Computed values

With r2SCAN with a full core hole, we obtain for an O atom (neighbours Ga at 1.85 Å (which has 4 O), Ga at 1.90 Å (4 O), Zn at 1.94 Å (4 O); 2.88 Å from the defect) at an O vacancy (charge +2; the missing O was bonded to 1 Ga and 3 Zn; nearest metals Zn at 2.1 Å, Ga at 2.3 Å, Zn at 2.5 Å, Zn at 2.7 Å and Zn at 2.9 Å) in a-GaZnO (Ga:Zn = 1:2) (1 eV broadening applied, energy calibrant: measured ZnO peak) (remark: such values missed their lab check; a learned potential made the glass; includes a lasting rearrangement of the glass) an onset of the O K-edge absorption (where the cross-section reaches 0.25 Mb) of 532.67 eV, a centroid of the O K-edge absorption (over 528 to 548 eV) of 538.80 eV, a peak energy of the O K-edge absorption (1st of 2 peaks) of 534.5 eV and a peak energy of the O K-edge absorption (2nd of 2 peaks) of 537.6 eV. Calculations on an O atom (neighbours Zn at 2.04 Å (which has 5 O), In at 2.11 Å (6 O), In at 2.18 Å (3 O), In at 2.23 Å (6 O); 3.4 Å from the defect) at an O vacancy (charge 0; the missing O was bonded to 2 In and 2 Zn; nearest metals In at 1.4 Å, Zn at 1.7 Å, In at 2.6 Å, Zn at 2.7 Å and Zn at 3.0 Å) in a-InZnO (In:Zn = 1:1) (1 eV broadening applied, energy calibrant: measured ZnO peak) with r2SCAN with a full core hole (remark: such values missed their lab check; a learned potential made the glass; it may ionize in a larger cell) yield an onset of the O K-edge absorption (where the cross-section reaches 0.25 Mb) of 531.73 eV, a centroid of the O K-edge absorption (over 528 to 548 eV) of 538.51 eV, a peak energy of the O K-edge absorption (1st of 2 peaks) of 533.8 eV and a peak energy of the O K-edge absorption (2nd of 2 peaks) of 539.1 eV. Calculations on an O atom (neighbours Ga at 1.91 Å (which has 4 O), Zn at 1.97 Å (3 O), Zn at 2.15 Å (4 O), In at 2.16 Å (5 O)) in a-InGaZnO (In:Ga:Zn = 1:3:2) (quenched sample no. 8, free of defects, convolved with a 1 eV broadening function, energies calibrated on the observed peak of ZnO) with r2SCAN with half a core hole (remark: such values missed their lab check; a learned potential made the glass) yield an onset of the O K-edge absorption (where the cross-section reaches 0.25 Mb) of 532.26 eV, a centroid of the O K-edge absorption (over 528 to 548 eV) of 538.86 eV, a peak energy of the O K-edge absorption (1st of 2 peaks) of 535.8 eV and a peak energy of the O K-edge absorption (2nd of 2 peaks) of 539.0 eV. Calculations on an O atom (neighbours Ga at 1.83 Å (which has 4 O), Ga at 1.84 Å (4 O), In at 2.17 Å (5 O)) in a-InGaZnO4 obtained at a quenching rate of 270 K ps⁻¹ (quenched sample no. 6, free of defects, convolved with a 1 eV broadening function, energies calibrated on the observed peak of ZnO) with r2SCAN with a full core hole (remark: such values missed their lab check; a learned potential made the glass) yield an onset of the O K-edge absorption (where the cross-section reaches 0.25 Mb) of 532.56 eV, a centroid of the O K-edge absorption (over 528 to 548 eV) of 538.60 eV, a peak energy of the O K-edge absorption (1st of 2 peaks) of 534.5 eV and a peak energy of the O K-edge absorption (2nd of 2 peaks) of 538.2 eV.